compound & symmetry & system & functional & result \\
\hline
Rh$_2$AgSn$_4$(10-11) & #166 & 10.9 Å thick & r2SCAN+D3(BJ) & D(E) averaged from about 0.2 eV below to about 0.2 eV above E$_F$ 0.619 states/eV per atom \\
LaPdCuGa & #160 & - & AM05 & D(E) averaged from about 0.2 eV below to about 0.2 eV above E$_F$ 0.666 states/eV per atom; mean Fermi velocity ⟨v$_F$⟩ 4.303 10⁵ m/s \\